* HfSe2, 2D slab: LDA (remark: doubtful: it includes the strain energy of another functional's geometry) E_form -1.13 eV per atom
* YNiC2 (space group Amm2, no. 38): r²SCAN+rVV10 E_form -0.50 eV per atom
* CrSiMo2N4 (space group P-3m1, no. 164), (2+2) SL: PBE (remark: doubtful: it includes the strain energy of another functional's geometry) E_form -0.20 eV per atom
* Ta2W2CN (space group P2/m, no. 10): SCAN (remark: doubtful: it includes the strain energy of another functional's geometry) E_form -0.35 eV per atom